1. Ca3NbVO8 [Cm]: LDA+U (remark: doubtful: it includes the strain energy of another functional's geometry) energy of mixing ΔE_mix (reference states: Ca3V2O8 and Ca3Nb2O8, both in space group C2/m) 12.54 meV/atom